First-principles data

[r2SCAN with spin–orbit coupling] monoclinic C2H4N8O2Rb2 (space group P2_1/c, monoclinic): magnitude of the valence-band spin splitting = 0.00 meV, valence-band spin-splitting strength αv = 0.00 eV Å, CB spin splitting = 0.00 meV, spin-splitting parameter α of the conduction band = 0.00 eV Å
[r2SCAN with spin–orbit coupling] tetragonal Ag2BeGeO4 (space group I-4, tetragonal): magnitude of the valence-band spin splitting = 32 meV, CB spin splitting = 0.00 meV
[r2SCAN with spin–orbit coupling] cubic barium palladium titanium oxide Ba2PdTiO6 (space group Fm-3m, cubic): magnitude of the valence-band spin splitting = 0.00 meV, valence-band spin-splitting strength αv = 0.00 eV Å, CB spin splitting = 0.00 meV, spin-splitting parameter α of the conduction band = 0.00 eV Å
[r2SCAN with spin–orbit coupling] monoclinic SrCu2GeS4 (space group C2, monoclinic): magnitude of the valence-band spin splitting = 0.00 meV, valence-band spin-splitting strength αv = 0.05 eV Å, CB spin splitting = 0.00 meV
[r2SCAN with spin–orbit coupling] monoclinic yttrium bismuth oxide YBiO3 (space group C2/c, monoclinic): magnitude of the valence-band spin splitting = 0.00 meV, valence-band spin-splitting strength αv = 0.00 eV Å, CB spin splitting = 0.00 meV, spin-splitting parameter α of the conduction band = 0.00 eV Å
[r2SCAN with spin–orbit coupling] monoclinic strontium tin sulfide Sr2SnS4 (space group P2_1/c, monoclinic): magnitude of the valence-band spin splitting = 0.00 meV, valence-band spin-splitting strength αv = 0.00 eV Å, CB spin splitting = 0.00 meV, spin-splitting parameter α of the conduction band = 0.00 eV Å
[r2SCAN with spin–orbit coupling] monoclinic cesium sodium lanthanum chloride CsNaLaCl5 (space group C2/c, monoclinic): magnitude of the valence-band spin splitting = 0.00 meV, valence-band spin-splitting strength αv = 0.00 eV Å, CB spin splitting = 0.00 meV, spin-splitting parameter α of the conduction band = 0.00 eV Å
[r2SCAN with spin–orbit coupling] monoclinic rubidium barium protactinium oxide Rb3Ba2PaO6 (space group C2/m, monoclinic): magnitude of the valence-band spin splitting = 0.00 meV, valence-band spin-splitting strength αv = 0.00 eV Å, CB spin splitting = 0.00 meV, spin-splitting parameter α of the conduction band = 0.00 eV Å
[r2SCAN with spin–orbit coupling] monoclinic K2(H3PO4)(SeO4) (space group Pc, monoclinic): magnitude of the valence-band spin splitting = 0.00 meV, CB spin splitting = 0.00 meV
[r2SCAN with spin–orbit coupling] CaP3 (space group C2/m): magnitude of the valence-band spin splitting = 0.00 meV, valence-band spin-splitting strength αv = 0.00 eV Å, CB spin splitting = 0.00 meV, spin-splitting parameter α of the conduction band = 0.00 eV Å
[r2SCAN with spin–orbit coupling] α-LaS2 (space group P2_1/c, monoclinic): magnitude of the valence-band spin splitting = 0.00 meV, valence-band spin-splitting strength αv = 0.00 eV Å, CB spin splitting = 0.00 meV, spin-splitting parameter α of the conduction band = 0.00 eV Å
[r2SCAN with spin–orbit coupling] orthorhombic Na3IO4 (space group Pmn2_1, orthorhombic): magnitude of the valence-band spin splitting = 13 meV, CB spin splitting = 23 meV